First-principles data

| Formula | Symmetry | Case | Functional | Remark | Result | experiment |
|---|---|---|---|---|---|---|
| MnP-type NiSi | Pnma | (001) surface, 8.3 Å film | DFT-PBE | doubtful: it includes the strain energy of another functional's geometry | surface formation energy 1.90 J/m² | - |
| HfWO5 | Pm, monoclinic | N dopant on an O site (NO) (site 3 of 5), 20% N-doped, at a (100) biaxial strain of +2% (ordered structure's axes) | DFT-r2SCAN | doubtful | density of states N(E) averaged over approximately EF ± 0.4 eV 0.488 states/eV per atom | - |
| InAl2N3 | Cm, monoclinic | - | PET-MAD-S 1.6 (machine-learned potential) | - | formation energy per atom -1.09 eV per atom | - |
| low cristobalite (SiO2) | - | neutral O interstitial (O(i)), 24-atom simulation cell | PBE0@PBE | - | calculated largest energy gap near the Fermi level 7.626 eV; calculated HOMO-LUMO gap 7.626 eV | undoped SiO2 (quartz, P3121): band gap 9.0 eV (approximate) |
| SnSiO4 | Pmn21 | (100) surface, 9.0 Å film | HSE06@PBE | - | calculated energy band gap 1.96 eV | - |
| Bi2Te2Se | R3m, rhombohedral | nanosheet, thickness 1 layer | DFT-r2SCAN | doubtful | electron affinity (EA) 4.13 eV | - |
| GaTe | - | neutral Te-on-Ga antisite defect (TeGa) (site 3 of 3) in a sheet, 36-atom simulation cell | DFT-PBE | doubtful | electron affinity (EA) 4.36 eV | - |
| C40 TaSi2 | P6422 | (0001) surface, 4.4 Å film | DFT-PBEsol | - | surface formation energy 2.42 J/m² | - |